Computed values

Compound  Case  Functional  Remark  Result
amorphous AlOF  ligand transfer F* + NbCl5 → Cl* + NbFCl4, which hands Cl to a top Al atom (originally bonded to 4 F and 2 O), 1.39 nm² cell  r2SCAN+rVV10  this method missed its lab check on barriers; a higher saddle may lie on the way; a lower path may exist; one site of one small amorphous model; the barrier may be largely the molecule's release from another site; the starting site has a lower form  activation barrier relative to the adsorbed state 1.35 eV; transition state energy with respect to the separated reactants -0.28 eV; barrier for the reverse step, starting from the adsorbed products 0.04 eV; maximum energy climb along the path through desorption, from any state to a later one 1.71 eV
NH₂/NH-terminated β-Si₃N₄(0001) (6.0 NH₂/nm², 6.0 NH/nm²)  etch step (*N)2(*NH)Si(OCH3) + HF(g) + H2O(g) → (*N)2(*NH)SiF + CH3OH(g) + H2O(g) (HF replacing OCH3, with H2O as the proton's relay), 1.50 nm² cell  HSE06-D3(BJ)//r2SCAN+rVV10  r2SCAN+rVV10 missed its lab check on barriers; a lower path may exist; a proton is already shared or passed in the adsorbed state  activation barrier relative to the adsorbed reactants 1.92 eV
fluorinated wurtzite ZnO(0001), with 5.6 bridging F per nm²  etch step *ZnF + HCl(g) → *ZnF-Cl + H (on 1 F), where Cl is shared with Zn (HCl splitting its H-Cl bond), at a site with one Zn that starts bonded to O at 1.93, O at 1.93, O at 1.94 and F at 2.07 Å, 1.08 nm² cell  r2SCAN+rVV10  not checked against measurements; no saddle was found; the polar slab has an unscreened field  activation energy relative to the start of the reaction path 0.00 eV
adsorbate-free Ta(110)  reaction BH3 → BH2* + H* (dissociative adsorption), 1.23 nm² cell  rev-vdW-DF2//r2SCAN+rVV10  r2SCAN+rVV10 missed its lab check on barriers  activation barrier relative to the adsorbed state 0.08 eV; E_TS relative to separated reactants -2.70 eV; barrier for the reverse reaction 0.51 eV
uncovered monoclinic HfO₂ (-111)  ligand transfer O* + SiF4 → O-SiF3* + F*, which hands F to a top Hf atom (originally bonded to 6 O), 1.31 nm² cell  RPBE//r2SCAN+rVV10  not checked against measurements; a higher saddle may lie on the way; the saddle covers only a later part of the step  activation barrier relative to the adsorbed state -0.02 eV; transition state energy with respect to the separated reactants -0.50 eV
otherwise clean InAs(110) surface  reaction AsH2C(CH3)3(g) + CH3* → AsHC(CH3)3* + CH4(g) (exchange with a surface group; the molecule's H atom bonds to the surface group's C atom, and the rest of the molecule stays on the surface) at a surface In atom, a neighbouring As bears H, 1.57 nm² cell  HSE06-D3(BJ)//r2SCAN+rVV10  not checked against measurements  activation barrier relative to the adsorbed state 1.14 eV; E_TS relative to separated reactants -0.13 eV; ΔE‡_rev (adsorbed products) 1.45 eV
hydroxylated α-cristobalite SiO₂(101) (single silanols, 4.9 OH/nm²)  reaction O-La(C5H5)2* + H2O → O-La(C5H5)(OH)* + CpH (co-reactant's ligand exchange; following O-H* + LaCp3 → O-La(C5H5)2* + CpH; the grafted La is bonded to two O and two OH of the surface), 1.63 nm² cell  RPBE//r2SCAN+rVV10  r2SCAN+rVV10 missed its lab check on barriers; a lower path may exist  energy barrier relative to the adsorbed reactants 0.84 eV; TS energy relative to isolated reactants 0.46 eV; ΔE‡_rev (adsorbed products → TS) 0.46 eV; largest energy rise from any state to any later state along the reaction coordinate, including product desorption 0.84 eV
hydroxylated β-Ga₂O₃(010) surface (5.8 terminal OH nm⁻², 5.8 bridging OH nm⁻²)  reaction O-H* + Sn(iPr)(NMe2)3 → O-Sn(iPr)(NMe2)2* + HNMe2 (first ligand exchange), 1.37 nm² cell  RPBE//r2SCAN+rVV10  r2SCAN+rVV10 missed its lab check on barriers; a lower path may exist  activation barrier relative to the adsorbed state 0.31 eV; E_TS relative to separated reactants 0.95 eV; ΔE‡_rev (adsorbed products) 0.25 eV; overall barrier height, largest energy difference between any state and a later, higher one, counting desorption 0.95 eV
otherwise H-saturated Ge(001)(2×1)  reaction BCl2* + H* → BCl* + HCl(g) (elimination from an adsorbed fragment; the group's Cl leaves with the other site's H, and its B atom bonds to that site) at neighbouring atoms of two dimers in one row (Ge-BCl2 and Ge-H), 2.56 nm² cell  rev-vdW-DF2//r2SCAN+rVV10  not checked against measurements; a higher saddle may lie on the way  ΔE‡ 2.33 eV; ΔE‡_rev (adsorbed products) 0.54 eV
mixed NH₂- and H-terminated Si(100)-(2×1), one of each on every dimer, NH₂ all on one side of the dimer row  reaction N-H* + SiH2Cl2 → N-SiH2Cl* + HCl (first ligand exchange), 1.18 nm² cell  ωB97M-V//r2SCAN+rVV10 with a CCSD(T) cluster correction  r2SCAN+rVV10 missed its lab check on barriers; a barrierless path may exist; a lower path may exist; the saddle covers only part of the step  activation barrier relative to the adsorbed state 0.26 eV
GaN(0001) with OH on 75% and H₂O on 25% of the top-layer Ga atoms  reaction O-H* + ZnEt2 → O-ZnEt* + C2H6 (first ligand exchange), 1.05 nm² cell  rev-vdW-DF2//r2SCAN+rVV10  r2SCAN+rVV10 missed its lab check on barriers; a higher saddle may lie on the way; other bonds change too; the polar slab has an unscreened field; the saddle covers only a later part of the step  activation energy from the start of the reaction path 0.04 eV; E_TS relative to separated reactants -2.09 eV; overall barrier height, largest energy difference between any state and a later, higher one, counting desorption 0.21 eV
otherwise clean InP(110)  reaction H* + H* → H2(g) (recombinative desorption) at two top atoms that face each other across a trough (In-H and P-H), 1.47 nm² cell  ωB97M-V//r2SCAN+rVV10  r2SCAN+rVV10 missed its lab check on barriers  ΔE‡ 1.11 eV; ΔE‡_rev (adsorbed products) 1.24 eV
mixed OH/H termination of Si₀.₅Ge₀.₅(100), with OH on the dimer Si and H on the dimer Ge, on alternate sides of the row  etch step (*GeH)(*Si)2Si(OH) + H2O(g) → (*GeH)(*Si)Si(OH)2 + *SiH (H2O breaking the Si-Si back bond), at a site where one Si atom starts bonded to O at 1.66, Si at 2.35, Si at 2.37, Ge at 2.47 Å, 1.22 nm² cell  rev-vdW-DF2//r2SCAN+rVV10  r2SCAN+rVV10 missed its lab check on barriers; one random arrangement of the alloy  activation barrier relative to the adsorbed state 1.61 eV; transition state energy with respect to the separated reactants 1.00 eV; reverse activation barrier, E_a,rev 1.51 eV
fivefold site on the (01-12) surface of GaF₃  ligand transfer F* + SiCl3(CH3) → Cl* + SiFCl2(CH3), which hands Cl to a top Ga atom (originally bonded to 5 F), 2.01 nm² cell  rev-vdW-DF2//r2SCAN+rVV10  r2SCAN+rVV10 missed its lab check on barriers  activation barrier relative to the adsorbed state 0.44 eV; transition state energy with respect to the separated reactants -0.26 eV; barrier for the reverse step, starting from the adsorbed products 0.85 eV
OH/H₂O-terminated AlN(0001) (3:1 ratio, all topmost Al sites occupied)  etch step *Al + *OH + HCl(g) + H2O(g) → *Al-Cl + H2O(g) + H2O(g) (HCl turning OH into H2O, with H2O as the proton's relay), 1.00 nm² cell  HSE06-D3(BJ)//r2SCAN+rVV10  not checked against measurements; a higher saddle may lie on the way; a lower path may exist; other bonds change too; the polar slab has an unscreened field; the saddle covers only a later part of the step; the surface is metastable, as it has a lower form  activation energy relative to the start of the reaction path 0.64 eV; TS energy relative to isolated reactants -0.87 eV
4H-SiC(0001), with one H on each top Si atom  reaction Si-H* + AlMe3 → Si-AlMe2* + CH4 (ligand exchange on a hydrogen-ended surface), 0.98 nm² cell  r2SCAN+rVV10  not checked against measurements; on the hexagonally stacked one of this polytype's two terraces  energy barrier relative to the adsorbed reactants 1.56 eV; TS energy relative to isolated reactants 1.17 eV; ΔE‡_rev (adsorbed products → TS) 1.60 eV; largest energy rise from any state to any later state along the reaction coordinate, including product desorption 1.56 eV